First-principles data

[rev-vdW-DF2] Ru(tmm)(CO)3 adsorbed on Ru(0001) precovered with 1.9 tmm per nm², 1.59 nm² cell, tmm: trimethylenemethane: net Bader charge of the adsorbate = -1.20 e, work function shift upon adsorption = 0.13 eV, highest adsorbate normal-mode frequency (harmonic approximation) = 3110 cm⁻¹
[rev-vdW-DF2] Al(CH3)3Br_ads on molybdenum (111) (remark: some starts fell apart, so it may be short-lived): net Bader charge of the adsorbate = -0.64 e, Δφ on adsorption at 1.2 nm² per adsorbate = -0.03 eV, highest adsorbate normal-mode frequency (harmonic approximation) = 3024 cm⁻¹
[rev-vdW-DF2] Al(CH3)I adsorbate on Al3Ta(110), Al-terminated: net Bader charge of the adsorbate = -0.28 e, Δφ on adsorption at 1.4 nm² per adsorbate = 0.14 eV, highest adsorbate normal-mode frequency (harmonic approximation) = 3005 cm⁻¹
[rev-vdW-DF2] Rh(EtCp)(cod) adsorbed on Rh(111) precovered with 1.3 (EtCp) per nm², 1.57 nm² cell, cod: 1,5-cyclooctadiene: net Bader charge of the adsorbate = 0.02 e, work function shift upon adsorption = -0.45 eV, highest adsorbate normal-mode frequency (harmonic approximation) = 3112 cm⁻¹
[rev-vdW-DF2] adsorbed PH2 on Ni/Si-terminated NiSi(111): net Bader charge of the adsorbate = -0.40 e, Δφ on adsorption at 1.16 nm² per adsorbate = -0.41 eV, highest adsorbate normal-mode frequency (harmonic approximation) = 2348 cm⁻¹
[rev-vdW-DF2] CH2N adsorbate on (021)-oriented C49 TiSi2 terminated by its Si plane (lattice constants a < c < b): net Bader charge of the adsorbate = -1.41 e, Δφ on adsorption at 1.36 nm² per adsorbate = -0.26 eV, highest adsorbate normal-mode frequency (harmonic approximation) = 3010 cm⁻¹
[rev-vdW-DF2] Ta(CH3OH)(CH3O)2N adsorbed on N-terminated ε-TaN(10-11): net Bader charge of the adsorbate = -0.28 e, Δφ on adsorption at 1.12 nm² per adsorbate = -0.99 eV, highest adsorbate normal-mode frequency (harmonic approximation) = 3045 cm⁻¹
[rev-vdW-DF2] Ti(CH3)2Cp adsorbed on Al-terminated Al3Ti(110): net Bader charge of the adsorbate = -0.82 e, Δφ on adsorption at 1.4 nm² per adsorbate = -0.61 eV, highest adsorbate normal-mode frequency (harmonic approximation) = 3144 cm⁻¹
[r2SCAN+rVV10] InCl3 adsorbed on Si(100)-(2×1), with one Cl on each dimer atom, coverage 0.85 per nm², intact: net Bader charge of the adsorbate = -0.04 e, ΔE_vac on adsorption = 0.59 eV
[rev-vdW-DF2] Mo2N(001) slab (β phase, Mo/N termination) with MoO(HCl)(NH2)Cl3 adsorbed (remark: some starts fell apart, so it may be short-lived): net Bader charge of the adsorbate = -1.52 e, Δφ on adsorption at 1.08 nm² per adsorbate = -0.30 eV, highest adsorbate normal-mode frequency (harmonic approximation) = 3484 cm⁻¹
[rev-vdW-DF2] SiCl2I adsorbate on Mo3Si(110), Si-terminated: net Bader charge of the adsorbate = -0.43 e, Δφ on adsorption at 1.35 nm² per adsorbate = 0.23 eV, highest adsorbate normal-mode frequency (harmonic approximation) = 506 cm⁻¹
[rev-vdW-DF2] Al(acac)I adsorbed on Al/Co-terminated CoAl(110), acac: acetylacetonate (remark: a pose with a barely broken bond is lower; some starts fell apart, so it may be short-lived): net Bader charge of the adsorbate = 0.59 e, Δφ on adsorption at 0.91 nm² per adsorbate = -1.12 eV, highest adsorbate normal-mode frequency (harmonic approximation) = 3119 cm⁻¹
[r2SCAN+rVV10] BCl3 on amorphous SiO2 with fluorine at 4.1 per nm², not dissociated, surface concentration 0.69E14 cm-2 (remark: one small patch, and a learned potential made the glass; the surface is metastable, as it has a lower form; at best metastable, as a reacted form is lower in r2SCAN+rVV10): net Bader charge of the adsorbate = 0.02 e, ΔE_vac on adsorption = -0.03 eV
[rev-vdW-DF2] adsorbed CHNH2 on Al/Ni-terminated NiAl(110): net Bader charge of the adsorbate = -1.04 e, Δφ on adsorption at 0.94 nm² per adsorbate = -0.73 eV, highest adsorbate normal-mode frequency (harmonic approximation) = 3347 cm⁻¹
[rev-vdW-DF2] CH3CHCHC adsorbed on Co(0001): net Bader charge of the adsorbate = -0.64 e, Δφ on adsorption at 0.85 nm² per adsorbate = -0.76 eV, highest adsorbate normal-mode frequency (harmonic approximation) = 3021 cm⁻¹
[r2SCAN+rVV10] SeEt2 adsorbed on bare Cu(111), not dissociated, surface concentration 1.14E14 cm-2: net Bader charge of the adsorbate = 0.11 e, Δφ upon adsorption = -1.32 eV